Simulation summary

crystal; case; functional; remark; log10 of the reaction rate per free site (s⁻¹) from the gas phase at 1 Torr and 100 °C; log10 of the reaction rate per free site (s⁻¹) from the gas phase at 1 Torr and 200 °C; log10 of the reaction rate per free site (s⁻¹) from the gas phase at 1 Torr and 300 °C; log10 of the reaction rate per free site (s⁻¹) from the gas phase at 1 Torr and 400 °C; log10 of the first-order rate constant in s⁻¹ for barrier crossing from the adsorbed state at 100 °C; log10 of the first-order rate constant in s⁻¹ for barrier crossing from the adsorbed state at 200 °C
Si(100)-(2×1), with one H on each dimer atom; reaction Si-H* + TaCl5 → Si-TaCl4* + HCl (ligand exchange on a hydrogen-ended surface), 1.18 nm² cell; transition-state theory on r2SCAN+rVV10; not checked against measurements; -7.3; -5.6; -4.4; -3.5; -4.8; -1.0